- Re_6 cluster on monolayer MoS₂, putative global minimum, unreacted with the surface: DFT (PBEsol) (remark: the same calculation in r2SCAN+rVV10 missed its lab check; rests on an intact structure that is metastable against reacting with the surface) splitting energy into 3-atom + 3-atom adsorbed clusters 5.56 eV